Computed values

Crystal; Symmetry; System; Method; Result
cubic TaCo4Cu; F-43m; (001) biaxial strain, ε = +4.5%; BEEF-vdW; "density of states N(E) averaged over approximately E_F ± 0.2 eV 1.271 states/eV per atom; spin polarization P close to the Fermi level -54.18 %; maximum local spin moment 1.022 Bohr magnetons"
tetragonal ZrNi4Au4; I4/mmm; keeping the ZrPd4Au4 lattice; PBEsol; density of states N(E) averaged over approximately E_F ± 0.2 eV 0.585 states/eV per atom
tetragonal AuCu3; I4/mmm; -; optB86b-vdW; "density of states N(E) averaged over approximately E_F ± 0.2 eV 0.289 states/eV per atom; mean magnitude of the group velocity on the Fermi surface 10.37 10⁵ m/s"
trigonal Ni3CuAl6; P3m1; shear strain of +2.25% between the [1-100] and [0001] directions; LDA; density of states N(E) averaged over approximately E_F ± 0.2 eV 0.233 states/eV per atom
Cr2Ru; Fd-3m; at 1.5 GPa; LDA; density of states N(E) averaged over approximately E_F ± 0.2 eV 0.768 states/eV per atom
Sc4AlSeS2; P2/m; -; PBEsol; "density of states N(E) averaged over approximately E_F ± 0.2 eV 0.444 states/eV per atom; Voigt–Reuss–Hill shear modulus 47.22 GPa; E_Hill 120.4 GPa; Hill-averaged Poisson ratio 0.275; speed of sound (longitudinal, polycrystalline) 6.256 km s⁻¹; transverse wave speed c_T in a polycrystalline solid 3.486 km s⁻¹"
tetragonal V3GeSi5; I4mm; -; r²SCAN; density of states N(E) averaged over approximately E_F ± 0.2 eV 0.386 states/eV per atom
WTiSi2; Pmn21; -; LDA; density of states N(E) averaged over approximately E_F ± 0.2 eV 0.479 states/eV per atom